DFT results

| Compound | Symmetry | System | Method | Remark | Core-level Zn 2p binding-energy shift (relative to the perfect crystal) [eV] |
|---|---|---|---|---|---|
| InGaZnO4 | P2/m | vacancy of Ga next to interstitial H, Ga and Zn ordered in rows, charge -2, atom: Zn with 5 O at 1.96 to 2.09 Å, 3.0 Å from the defect | PBEsol ΔSCF on r2SCAN geometries | such values missed their lab check, which had only other elements | -0.99 |